DFT results

gallium arsenide (GaAs) (F4̄3m), constant hydrostatic P = −2 GPa, (111)[112̄] shear, other σij relaxed, stress and strain referenced to the state under P alone; r2SCAN; distance between the Ga-As neighbours that the load stretches most (at 0% shear strain) 2.480 Å; distance between the Ga-As neighbours that the load stretches most (at 1.4% shear strain) 2.480 Å; distance between the Ga-As neighbours that the load stretches most (at 3.5% shear strain) 2.481 Å; distance between the Ga-As neighbours that the load stretches most (at 7% shear strain) 2.485 Å; distance between the Ga-As neighbours that the load stretches most (at 10.5% shear strain) 2.492 Å; distance between the Ga-As neighbours that the load stretches most (at 14% shear strain) 2.500 Å